Calculated properties

Calculations on gallium on the silicon sublattice at the Si core of a vacancy-type Frank partial in SiC (P6$_3$mc, #186) (4H, 1/4[0001] Burgers vector, ⟨11-20⟩ line, (0001) fault, lowest core configuration found, one defect per 12.3 Å of dislocation line) with r2SCAN yield a distance between gallium and its closest atom in the bulk, charge -1 of 2.00 angstrom and a q_Löwdin(Ga), bulk, defect charge -1 of 0.53 e.